Relaxed structures from a DFT study of Si on La's site next to interstitial O in La2O3 (P-3m1)

They can include metastable forms, forms that only their symmetry keeps from distorting, and reference structures, such as a clean host or a free molecule. Many lattices were held, and may come from another functional. Learned potentials proposed many of the starting structures, and made any amorphous part.

A supercell with the defect (47 La, 73 O and 1 Si atoms, net moment 1 μB), relaxed in HSE06:
121
Lattice="0 13.6321 0 11.8057 -6.816 0 0 -6.816 -12.254" pbc="T T T"
O 1.623 -3.272 -12.188
O 6.255 -3.279 -12.171
O 3.945 -7.141 -12.126
La 11.797 -4.515 -10.759
La 3.921 2.207 -10.789
La 11.789 -11.309 -10.736
La 5.85 -8.033 -10.7
La 9.837 -7.91 -10.719
La 3.938 -4.625 -10.747
La 7.884 -4.502 -10.721
La 1.922 -1.177 -10.735
La 5.949 -1.175 -10.719
La 9.818 -1.087 -10.708
La 7.851 2.268 -10.732
La 2.018 5.627 -10.717
O 3.934 -2.367 -10.179
O 1.911 1.117 -10.175
O 5.917 1.116 -10.158
O 7.923 -9.088 -10.069
O 1.958 -5.677 -10.121
O 5.913 -5.706 -10.118
O 9.85 -5.66 -10.063
O 11.757 -2.246 -10.105
O 9.822 1.167 -10.052
O 11.733 -9.062 -9.986
O 7.939 -2.262 -9.975
O 3.927 4.439 -10.031
O 3.891 2.161 -8.487
O 5.865 -7.999 -8.296
O 0.004 -4.533 -8.25
O 1.961 -1.138 -8.337
O 5.908 -1.148 -8.326
O 0.019 2.259 -8.341
O 7.816 2.257 -8.306
O 2.005 5.677 -8.32
O 9.872 -7.88 -8.185
O 3.94 -4.69 -8.207
O 7.857 -4.553 -8.243
O 9.76 -1.043 -8.176
La 3.937 -2.338 -7.661
La 1.98 1.127 -7.666
La 7.901 4.558 -7.651
La 1.928 7.9 -7.657
La 5.93 -5.762 -7.647
La 9.866 -5.604 -7.642
La 0.027 -2.265 -7.618
La 7.838 -2.276 -7.61
La 11.786 -2.243 -7.65
La 5.818 1.123 -7.607
La 9.802 1.219 -7.636
La 3.9 4.406 -7.58
O 3.949 -0.505 -6.154
O 1.601 3.64 -6.181
O 6.158 3.551 -6.181
O 7.759 -6.862 -6.082
O 1.995 -3.372 -6.092
O 5.875 -3.387 -6.074
O 9.884 -3.427 -6.139
O 9.778 3.398 -6.143
O 0.096 6.805 -6.09
O 0.272 0.14 -6.022
O 7.585 0.143 -5.955
O 4.278 2.428 -5.945
O 3.949 6.492 -5.932
La 2.077 -1.115 -4.654
La 0.086 2.34 -4.673
La 9.844 -7.954 -4.6
La 3.939 -4.558 -4.573
La 7.862 -4.557 -4.608
La 5.814 -1.134 -4.62
La 9.822 -1.136 -4.598
La 7.825 2.275 -4.582
La 1.948 5.603 -4.634
La 5.902 5.642 -4.576
La 0.028 9.081 -4.611
Si 4.052 2.321 -4.31
O 9.866 -5.669 -4.03
O 7.844 -2.277 -3.997
O 9.827 1.151 -4.006
O 1.978 7.925 -3.956
O 0.032 11.371 -4.009
O 3.931 -2.351 -3.86
O 11.746 -2.243 -3.921
O 2.65 1.517 -3.94
O 7.901 4.542 -3.936
O 5.899 7.926 -3.936
O 5.384 1.494 -3.758
O 4.005 3.892 -3.77
O 0.101 2.221 -2.3
O 7.881 -4.558 -2.19
O 5.906 -1.057 -2.212
O 9.786 -1.117 -2.216
O 1.978 -1.023 -2.247
O 7.828 2.212 -2.228
O 2.04 5.631 -2.225
O 5.856 5.654 -2.188
O 9.882 5.697 -2.216
O 0.011 9.092 -2.192
O 3.939 9.035 -2.118
La 9.899 -5.667 -1.573
La 0.042 11.387 -1.566
La 3.932 -2.273 -1.487
La 7.849 -2.264 -1.548
La 11.782 -2.278 -1.517
La 9.829 1.132 -1.541
La 7.903 4.531 -1.498
La 1.963 7.902 -1.548
La 5.921 7.924 -1.521
La 5.936 1.127 -1.367
La 1.962 1.156 -1.425
La 3.942 4.557 -1.372
O 3.944 2.27 -1.034
O 9.902 -3.42 -0.07
O 11.752 -0.053 -0.058
O 0.001 0.083 -0.078
O 5.944 -3.365 -0.027
O 7.9 0.022 -0.036
O 9.797 3.405 -0.041
O 3.918 6.735 -0.025
O 7.919 6.76 -0.005
O 1.935 10.302 -0.047
